First-principles data

We ran HSE06 hybrid DFT on monoclinic W3Bi2O12 in P21/c (remark: without LO-TO splitting) and found that its top zone-centre optical mode is 1002 cm^-1.
We ran r2SCAN meta-GGA on Y4Al2O9 in P21/c (remark: without LO-TO splitting) and found that its top zone-centre optical mode is 901 cm^-1.